First-principles data

CaTlBr3, Na(Ca) in a sheet, 1 in 6 by HSE => calculated widest DOS gap near the Fermi level EF 3.263 eV, calculated HOMO-LUMO gap 0.918 eV, net spin magnetic moment per cell 1 μB, maximum site-projected spin moment 0.277 μB
thortveitite-type Sc2Ge2O7 [C2/m], Pb(Sc), 12.5% Pb by HSE => calculated widest DOS gap near the Fermi level EF 3.332 eV, calculated HOMO-LUMO gap 1.136 eV, net spin magnetic moment per cell 1 μB, maximum site-projected spin moment 0.217 μB